Calculated properties

DFT (r2SCAN) run on O_i near the SiO2/Si0.5Ge0.5(001) interface, Si0.5Ge0.5 strained to Si, site 0.9 Å into the Si0.5Ge0.5 layer from interface 2, 0 charge state bonded to 1 Ge + 1 Si, -2 charge state bonded to 2 Si (remark: one site in one model; one charge is only metastable; its rebonding leaves an atom further out short of a bond; its depth differs with its charge; the same calculation in HSE06 missed its lab check) finished: 0/-1 trap level above the Si0.5Ge0.5 valence band edge = 1.23 eV, 0/-2 trap level above the Si0.5Ge0.5 valence band edge = 0.93 eV, -1/-2 trap level above the Si0.5Ge0.5 valence band edge = 0.62 eV